Simulation summary

α-cristobalite SiO₂(101) surface with a single-silanol density of 4.9 nm⁻², reaction O-Hf(NEtMe)3* + N2H4 → O-Hf(NEtMe)2(NHNH2)* + HNEtMe (co-reactant's ligand exchange; following O-H* + Hf(NEtMe)4 → O-Hf(NEtMe)3* + HNEtMe; the grafted Hf is bonded to one O and one OH of the surface), 1.63 nm² cell by r²SCAN+rVV10 (remark: not checked against measurements; includes a rearrangement after desorption; other bonds change too) => desorption energy of the gaseous product -0.09 eV